Simulation summary

Compound; System; Theory; Remark; Isotropic ⁷³Ge hyperfine coupling a [MHz]; Axial ⁷³Ge hyperfine coupling b (A∥ = a + 2b) [MHz]
zinc-blende GeSi; germanium-site vacancy, an ordered alloy, charge -3, spin 1/2, about C2v symmetry, nucleus: Ge with 4 Si at 2.41 to 2.46 Å, 4.35 Å from the atom with the most spin, mean of 4 alike; hybrid DFT (HSE06); "a lower, rearranged state exists; the state is in doubt; the isotropic part lacks core polarization"; -6.36; -0.80